crystal	symmetry	case	method	remark	result
hydroxylated m-ZrO2(-111) slab with 4.5 bridge-bonded OH per nm² of surface	-	Cl atom (in C3H7Cl2Si; bonded to Si, and to Zr of the surface; Cl-Si 2.20 Å, Cl-surface Zr 2.74 Å) of reacted Si(nPr)Cl3 (split into C3H7Cl2Si (on O and Zr) and Cl (on Zr)), adsorbate coverage of 0.75 per nm²	HSE06 ΔSCF on r2SCAN+rVV10 geometries	its lab check passed, but had no case like this; other products may be lower	Cl 2p3/2 core ionization energy (relative to the vacuum level of the surface with no adsorbate, calibrated using one experimental peak) 204.39 eV
oxidative addition reaction IrCl(CO)3 + SiH4 → IrH(SiH3)Cl(CO)3 in the gas phase	-	-	r2SCAN-D4//ωB97X-D3(BJ)	the same calculation in ωB97M-V missed its lab check on activation energies	enthalpy of activation at 298 K (singlet pathway, from separated reactants) 5.5 kJ/mol
antiferrodistortive strontium titanate	-	aluminum substituting for titanium, charge +1, spin 1, about C1 symmetry, nucleus: Sr with 12 O at 2.66 to 2.86 Å, 2.84 Å from the atom with the most spin	r2SCAN on HSE06 geometries	some of the distortion may be the host's own	nuclear quadrupole coupling constant of ⁸⁷Sr 11.1 MHz; Voronoi atomic spin population ρ -0.005 electrons
neutral Rb atom interacting with a neutral Au atom in vacuum	-	lowest-lying electronic state obtained	scalar-relativistic r2SCAN	-	highest occupied molecular orbital energy at a separation of 0.35 Å -4.49 eV; highest occupied molecular orbital energy at a separation of 0.4 Å -3.09 eV; highest occupied molecular orbital energy at a separation of 0.45 Å -2.23 eV; highest occupied molecular orbital energy at a separation of 0.5 Å -2.81 eV; highest occupied molecular orbital energy at a separation of 0.6 Å -2.61 eV; highest occupied molecular orbital energy at a separation of 0.7 Å -2.20 eV
amorphous InGaZnO4	-	O atom (bonded to 1 In, 1 Ga and 1 Zn; 3.21 Å from the defect) at an O vacancy holding two H (charge 0; as two H on metals; the missing O was bonded to 2 In and 1 Zn; nearest metals In at 2.0 Å, In at 2.4 Å, Zn at 3.2 Å, Ga at 3.3 Å and Ga at 3.6 Å)	LAK on r2SCAN geometries	such values missed their lab check; a learned potential made the glass	NQCC C_Q for ¹⁷O 4.99 MHz
β-Si3N4(0001) with surface densities of 6.0 nm⁻² for NH2 and 6.0 nm⁻² for NH	-	band of the rock of NH2 bonded to Si (the lower in wavenumber of 2 such; 2 modes per cell) at the reacting site after the step N-H* + MoCl5 → N-MoCl4* + HCl, cell covering 1.5 square nanometres	r2SCAN+rVV10	such values missed their lab check in r2SCAN+rVV10; the product may have lower forms; less sure, as it couples to atoms that were held	ω_harm (intensity-weighted mean) 791 cm-1; harmonic wavenumber with deuterium substituted for hydrogen 609 cm-1
V_O defect in the interface region of a-SiO2 on a-InGaZnO4, interface model 2	-	1.8 Å into the amorphous SiO2 from interface 1, total charge 0, reaction: Si-Si + H2O → Si-OH + H-Si	HISS	one path at one site in one model; the bonds that change differ from those named; may include a change elsewhere in the stack; more than one step, with one saddle converged; not checked against measurements	barrier for the forward reaction 0.55 eV; energy of the transition state relative to the final state 3.11 eV
ZnO (wurtzite), Ga content 8.33% of cation sites, compensating cation vacancies 4.17% of cation sites	-	zero pressure, one Zn42Ga4O48 SQS	LDA	the same calculation in HSE06 missed its lab check	calculated bandgap (counting any defect levels) 0.6 eV
amorphous Si2N2O slab bearing NH2 (1.7 nm⁻²), OH (3.4 nm⁻²) and NH (3.4 nm⁻²)	-	reaction N-H* + SiH3Cl → N-SiH3* + HCl, 1.18 nm² supercell, gas pressure 10 Pa	transition-state theory on r2SCAN+rVV10	this method missed its lab check on sticking probabilities; its edge-sharing tetrahedra may be unusually reactive; one patch of a glass that a learned potential made; the saddle may be that of another motion; the slab has a lower form	log10 of the attempt frequency for reaction from the adsorbed state in s⁻¹ at 250 °C 11.2; log10 of the rate constant from the adsorbed state in s⁻¹ at 250 °C 5.3
fluorinated beta-Ga2O3(010), 11.6 F/nm²	-	top Ga atom (originally bonded to 3 F and 2 O) carrying 1 Br (the surface has 1 F fewer), simulation cell with a 1.37 nm² cross-section parallel to the surface	r2SCAN+rVV10	the surface is metastable, as it has a lower form	Bader net atomic charge (NAC) of Ga 1.96 e; outward relaxation of the Ga atom 0.04 Å; shortest Ga–surface bond length 1.84 Å; number of surface atoms still bonded to the Ga atom 4
B2 NiAl	Pm-3m	Fe on Al's site	r2SCAN	not checked against measurements	relaxation volume ΔV_rel -0.5 Å^3; m_loc (solute) 3.0 Bohr magnetons; change in total magnetic moment due to the defect 4.2 Bohr magnetons; slope of the defect formation energy versus biaxial strain in the (001) plane (tensile positive) 4 meV/%; strain coefficient of the formation energy for uniaxial stress along [100], tension positive 1 meV/%
scission of surface-bound CH3NH into surface-bound CH3 and NH on the Hf/N termination of HfN(100)	-	-	optB88-vdW//rev-vdW-DF2	not checked against measurements; the program warned about an electronic state	ΔE_rxn (species adsorbed separately) -0.19 eV
bare, unpassivated (100) TiN	-	O atom (bonded to C and Si, and to Ti of the surface) of intact adsorbed SiMe3(OEt), adsorbate coverage of 0.86 per nm²	r2SCAN on r2SCAN+rVV10 geometries	the hole is probably overscreened in this small cell	O Bader charge (core-hole state, incl. hole charge) -0.83 e; extra electrons in the adsorbate's Bader volumes with the core hole relative to the ground state (overestimate of charge transfer) 0.43
uncovered TiN(100) vs. amorphous Si3N4 functionalized with NH2 at 4.3/nm² and NH at 4.3/nm²	-	initial uptake of (benzene)(1,3-cyclohexadiene)ruthenium after the inhibitor acetylacetone (enol) (100 Pa; a full layer wherever it stays), p_precursor = 10 Pa	transition-state theory on optB88-vdW//r2SCAN+rVV10 (no better than guessing on published processes)	r2SCAN+rVV10 missed its lab check on sticking probabilities; first steps on ideal surfaces, not a film's selectivity; one patch of a glass that a learned potential made; the slab has a lower form; this approach missed its lab check on selectivity; uptake on Si3N4 may be too low; uptake on TiN(100) may be too low	orders of magnitude in uptake-rate ratio, TiN(100) over Si3N4, at 150 °C -28.9; orders of magnitude in uptake-rate ratio, TiN(100) over Si3N4, at 250 °C -24.0; orders of magnitude in uptake-rate ratio, TiN(100) over Si3N4, at 350 °C -20.5
α-quartz silica	-	Ge_i migration, path: the lowest for long-range travel along one line, charge +2	PBEsol	not checked against measurements	lowest principal value of the migration dipole tensor, P_saddle − ⟨P_ground⟩ with the ground state averaged over its orientations (positive when it dilates the lattice) -3.0 eV; intermediate principal value of the saddle-point elastic dipole tensor relative to the orientation-averaged ground state (positive = expansive) -0.2 eV; highest principal value of the activation elastic dipole tensor (saddle point minus orientation-averaged ground state, positive for expansion) 3.0 eV
titanium monosilicide	Pnma	free-standing 0.54 nm thick (010) film, 3 monolayers, 300 K, transport along [100]	PBEsol on rescaled r2SCAN geometries	not checked against measurements	G_ball/W 1.55 G₀/nm; area-normalized ballistic conductance 0.222 ×10¹⁵ S/m²; specific ballistic conductance (G/A) divided by its bulk value 0.875; relative conductivity σ/σ_bulk (constant-τ approximation, same τ for both) 0.573
clean Pt(111)	-	reaction [C2H4O]H* + HfCl4 → [C2H4O]HfCl3* + HCl at a full inhibitor layer of ethanol (bound by EtOH → C2H5O* + ½ H2; 4.2 per nm²), cell footprint 1.67 nm²	r2SCAN+rVV10	not checked against measurements; the reference layer relaxed to a lower form	energy of the separated products relative to the separated reactants -0.36 eV
gas-phase reaction GeMe3(OAc) → GeMe3 + OAc	-	-	PBE0-D3(BJ)	not checked against measurements	BDE at 298 K 410.7 kJ/mol; entropy of reaction at 298 K and 1 bar 186 J/(mol K)
HfMoP	P-62m	r2SCAN structure	PBEsol + Boltzmann transport with a constant mean free path	the same calculation in r2SCAN missed its lab check; the mean Hall coefficient's sign depends on the scattering that is assumed; so anisotropic that a polycrystal's value can lie far from the mean	weak-field ordinary Hall coefficient at 295 K with the magnetic field along the a axis 6.77 ×10⁻¹⁰ m³/C; ordinary part of the weak-field Hall coefficient at 295 K for H//c (R_H < 0 if electron-like) -1.29 ×10⁻¹⁰ m³/C; ordinary Hall coefficient R_0 in the weak-field limit at 295 K, averaged over directions (negative for electron-like carriers) 4.09 ×10⁻¹⁰ m³/C
the reaction HCl* → Cl* + H* on Si-terminated tetragonal MoSi2(112) precovered with 4.8 Cl per nm²	-	1.24 nm² cell	r2SCAN+rVV10//rev-vdW-DF2	the same calculation in rev-vdW-DF2 missed its lab check on clean surfaces' barriers; the surface itself rearranges; the layer rearranges into a higher form than its reference, and a lower one may exist	E_a from the adsorbed reactant 0.47 eV; reverse reaction barrier with respect to separately adsorbed products 1.55 eV; E_TS relative to the gas-phase reactant 0.23 eV; transition-state energy relative to that on the clean surface, both referenced to the gas phase 0.28 eV
gaseous ZnEt2(AsH3)⁻	-	doublet, anion of: (arsine)diethylzinc	ωB97X-D3(BJ)	the ion is at best metastable	Zn–C distance (center to ligand) 2.029 Å; R_Zn–As 2.578 Å; As–Zn–C valence angle 113 degrees; angle between two Zn–C bonds 134 degrees
gaseous MgH(iPr)	-	name: hydrido(isopropyl)magnesium	B2GP-PLYP-D3(BJ)//ωB97X-D3(BJ)	not checked against measurements	vertical ionisation energy (VIE) 8.15 eV; IE_ad 7.50 eV; adiabatic electron affinity 0.13 eV; anion VDE 0.58 eV
CH3NCCH2 dissociation into CH3NC and CH2 on the Si-terminated (011) surface of MnP-type RhSi (lattice axes b < a < c)	-	-	rev-vdW-DF2	not checked against measurements	ΔE_rxn (species adsorbed separately) 0.86 eV
Si0.5Ge0.5(100)-(2×1), with one H on each dimer atom	-	reaction Si-H* + BCl3 → Si-BCl2* + HCl (ligand exchange on a hydrogen-ended surface), 1.22 nm² cell	ωB97M-V//r2SCAN+rVV10	not checked against measurements; one random arrangement of the alloy	adsorption energy prior to reaction, negative for binding -0.35 eV; overall reaction energy, from separated reactants to separated products 0.55 eV; E_rxn with the gaseous product still adsorbed, relative to the separated reactants 0.34 eV; desorption energy of the gas-phase product 0.20 eV